Simulation summary

Si₃N₄(0001) (P6₃/m)/SrMg₂As₂(0001) (P3̄m1) by r2SCAN+rVV10 with HSE06 band edges -> valence offset (film less substrate) -0.55 eV, conduction offset (film less substrate) 3.38 eV
TaNi₂(110) (I4/mmm) on a TlInS₂(0001) (P6₃/mmc) substrate by r2SCAN+rVV10 with HSE06 band edges (remark: this method failed a lab check: a barrier's change between two metals on one substrate) -> electron barrier -0.15 eV, hole barrier 0.93 eV